First-principles data

| compound | space group | case | functional | volume per atom [Å^3/atom] |
|---|---|---|---|---|
| Y2TaNbO8 | P2 | 1 + 1 superlattice | MACE-MPA-0 (machine-learned potential) | 12.7 |